Formula	System	Functional	Remark	Result
bare α-Al2O3(0001)	reaction Ta(NtBu)(NEt2)3 → Ta(NtBu)(NEt2)2* + NEt2* (dissociative adsorption), 1.37 nm² surface cell	r²SCAN+rVV10	-	surface-normal dipole change per cell (outward positive), from the surface before the step to the adsorbed products 0.29 e Å
dimer-reconstructed diamond(100)-(2×1) capped with one H per dimer atom	etch step (*C)CH3 → *CH + CH2(g) (CH2 leaving; once the site has reacted with 2 H2), 1.01 nm² supercell	r²SCAN+rVV10	may include the relief of strain in an etched pit	change in supercell dipole along the outward surface normal, from the pre-reaction surface to the post-reaction surface free of gaseous products -0.01 e Å
a-SiO2 slab carrying 1.4 free OH per nm² of surface	etch step (*O)3Si(OH) + HF(g) + H2O(g) → (*O)3SiF + H2O(g) + H2O(g) (HF replacing OH, with H2O as the proton's relay), surface Si with pre-reaction bonds to O of 1.62, 1.63, 1.65 and 1.66 Å, of which the 1.62 Å one breaks, lateral cell area 1.45 nm²	r²SCAN+rVV10	one patch of a glass that a learned potential made; one site of one small amorphous model; the surface is metastable, as it has a lower form	change in supercell dipole along the outward surface normal, from the pre-reaction surface to the post-reaction surface free of gaseous products -0.07 e Å
(100) silicon with a 2×1 dimer reconstruction and every dimer atom singly H-terminated	etch step (*Si)2SiI2 + HI(g) → (*Si)SiI3 + *SiH (HI breaking the Si-Si back bond; once the site has reacted with 1 HI), 1.18 nm² supercell	r²SCAN+rVV10	-	change in the slab's outward dipole per simulation cell on going from the unreacted surface to the saddle point -0.31 e Å; partial atomic charge (Hirshfeld) of the reacting I in the transition structure -0.21 e; partial atomic charge (Hirshfeld) of the reacting H in the transition structure -0.06 e; change Δp in the outward component of the cell's electric dipole moment from the starting surface to the final state with products adsorbed -0.10 e Å
AlN (000-1) surface, H-covered	neutral As atom on N's site, three-quarter H coverage of the outermost atoms, 1.00 nm² cell	r²SCAN+rVV10	includes a rearrangement of the surface	change in the cell's outward dipole (with As in the top atomic layer (a covered site), from the slab with As in the fifth atomic layer) -0.37 e Å; change in the cell's outward dipole (with As in the top atomic layer (a threefold site), from the slab with As in the fifth atomic layer) -0.47 e Å; change in the cell's outward dipole (with As in the third atomic layer, from the slab with As in the fifth atomic layer) -0.22 e Å
otherwise hydrogen-covered, 2×1-reconstructed (001) surface of silicon	reaction F* + H* → HF(g) (recombinative desorption) at facing atoms of two dimer rows (Si-F and Ge-H), 2.36 nm² surface cell	r²SCAN+rVV10	-	μ_z(TS) − μ_z(initial surface) per cell with z pointing out of the surface 0.07 e Å; Hirshfeld (stockholder) charge of the reacting Ge atom in the transition structure -0.09 e; Hirshfeld (stockholder) charge of the reacting Si atom in the transition structure 0.17 e; Hirshfeld (stockholder) charge of the reacting F atom in the transition structure -0.12 e; Hirshfeld (stockholder) charge of the reacting H atom in the transition structure 0.10 e
otherwise clean AlN(10-10)	reaction SiH2Cl2(g) + NH2* → NH(SiH2Cl)* + HCl(g) (exchange with a surface group; the two bonds swap partners) at a surface Al atom, adsorbate on an adjacent N: H, cell area: 1.23 nm²	r²SCAN+rVV10	the reference surface relaxed to a lower form; the surface rearranged as it relaxed	Δμ_⊥ per cell after the step vs. the surface before it (positive outward, any gas product removed) -0.36 e Å
clean rutile GeO2(110) surface	etch step *OH + *OH → *O + H2O(g) (H2O forming from OH and a neighbouring OH; once the site has reacted with 2 HCl), 1.07 nm² supercell	r²SCAN+rVV10	sensitive to the slab's thickness	change in the slab's outward dipole per simulation cell on going from the unreacted surface to the saddle point -0.12 e Å; slab HOMO energy vs. vacuum after reaction, with any gas-phase product removed -8.38 eV; position of the slab's lowest empty electronic level after the step and loss of any gaseous product (vacuum level set to zero) -6.26 eV; change in supercell dipole along the outward surface normal, from the pre-reaction surface to the post-reaction surface free of gaseous products -0.25 e Å